First-principles data

the study of a defect (r²SCAN, against HSE06's band edges) gives a P interstitial defect in monoclinic Cu2HgGeSe2S2 in C2, no. 5 a defect's formation energy in mid-gap, under the growth that favours it of 2.03 eV and an interstitial's formation energy in mid-gap, from its element of 1.76 eV.

HSE06+D3 predicts that orthorhombic Te2SeO7 in Pmn2_1, no. 31 has a formation energy of -0.83 eV/atom.

r²SCAN predicts that PbCu2HgTeS3 in Cm has a formation energy of -0.24 eV/atom.

r²SCANh gives tetragonal RuTaO4 in I4_1md, no. 109 a theoretical band gap of 1.36 eV.

r²SCAN gives a cubic HfTaV4(210) slab in F-43m, no. 216 a surface energy of 2.45 J/m2.

r²SCAN predicts that tetragonal TiTaSb in I4/mmm, no. 139 (remark: the magnetic order is undecided) has a net magnetic moment of 0.04 μB/atom.

derived from a search for surface states (r²SCAN) predicts that Tl2CdSnTe4 in I-42m (remark: may differ on a face or cut of like energy; a narrow gap among heavy atoms, without spin-orbit coupling) has a share of the crystal's semilocal gap that the face keeps of 100 %.

r²SCAN predicts that a N interstitial defect in monoclinic Hf2Ta2C3 in C2/m, no. 12 has a binding energy of one added N atom of 2.34 eV, a volume that one added N atom takes up of -1.7 Å³ and a change of the cell's net moment with one N atom added of 0.00 μB.

r²SCAN+rVV10 predicts that tetragonal SrAg2SiS4 in I-42m, no. 121 has a formation energy of -1.02 eV/atom.

HSE06 (on a learned potential's structures, which DFT didn't relax again where its forces were small, with any size correction from that potential's own relaxations, and in HSE06's lattice) gives Zn2Al3CrO8 in R-3m a migration barrier for interstitial Cu along the easiest path, by HSE06 of 0.395 eV.

r²SCAN predicts that monoclinic Au8Sc7NbS16 in C2/m, no. 12 has a net magnetic moment of 0.00 μB/atom.

r²SCAN gives BaNi2Al3 in Cmcm a bulk modulus of 89 GPa.

r²SCAN+rVV10, for its lowest face predicts that Er3CuGeS7 in P63 (remark: 4f levels left out) has a surface energy of 0.85 J/m² and an ionisation energy of the face of 5.88 eV.

r²SCAN+U gives Nd8Cr7RhO24 in P-1 a bulk modulus of 194 GPa.

r²SCAN0 predicts that triclinic Sr16CrSi7O32 in P1, no. 1 has a density of 4.61 g/cm³ and an energy above competing phases of 2 meV/atom.

r²SCAN+U gives BaMg2V2O8 in P-3 a density of 3.14 g/cm³ and an energy above competing phases of 62 meV/atom.